Calculated properties

electron-attachment-induced NH$_{2}$ loss from gas-phase AlH(NH$_{2}$) giving AlH⁻; CCSD(T)//ωB97X-D3(BJ) (remark: not checked against measurements); thermochemical threshold energy at 0 K 2.84 eV